Calculated properties

reaction Ru(chd)(CO)3* → Ru(CO)3* + chd* on Ru(10-11), chd: 1,3-cyclohexadiene
functional: harmonic transition-state theory on rev-vdW-DF2
remark: this method missed its lab check on barriers; the saddle has no imaginary mode on a rigid slab; the barrier may be too low, as DFT didn't follow the whole path; an earlier saddle may be higher
log10 of the rate constant of the forward reaction in s⁻¹ at 200 °C: 9.7
log10 of the rate constant of the forward reaction in s⁻¹ at 300 °C: 10.2
log10 of the rate constant of the forward reaction in s⁻¹ at 400 °C: 10.6
log10 γ at 300 °C, γ = reaction probability per gas-surface collision: 0.0

the reaction MoO2Cl2* + AlH2* → AlH2Cl* + MoO2Cl* on Mo(110)
functional: harmonic transition-state theory on rev-vdW-DF2
remark: this method missed its lab check on barriers; close to its periodic image, so may depend on the cell's size; only an estimate, as no saddle converged
log10 of the forward rate coefficient in s⁻¹ per surface site at 200 °C, for unit coverages of the reactants: 7.2
log10 of the forward rate coefficient in s⁻¹ per surface site at 300 °C, for unit coverages of the reactants: 8.2
log10 of the forward rate coefficient in s⁻¹ per surface site at 400 °C, for unit coverages of the reactants: 8.9
log10(k_rev/s⁻¹) at 300 °C, per site at unit coverages: 6.9